Calculated properties

- a-InGaZnO4 at a low density of 5.53 g/cm³, O atom (bonded to 1 In, 2 Ga and 1 Zn; 3.48 Å from the defect) at an O vacancy holding two H (charge 0; as two H on metals; the missing O was bonded to 2 In and 1 Zn; nearest metals In at 2.0 Å, Zn at 2.1 Å, In at 2.1 Å, Zn at 3.6 Å and Zn at 3.6 Å): LAK on r²SCAN geometries (remark: such values missed their lab check; a learned potential made the glass) quadrupole coupling C_Q of ¹⁷O -1.26 MHz